First-principles data

| Crystal | Theory | Segregation energy from the bulk [eV] | Shift of the electron barrier [eV] |
|---|---|---|---|
| P for Ge in plane 1 (site 2, with 2 Ge and 2 Si as neighbours) at a contact of amorphous Ti0.50(Si,Ge)0.50 on Si0.5Ge0.5, sample 7 | HSE06+SOC | -0.66 | -0.515 |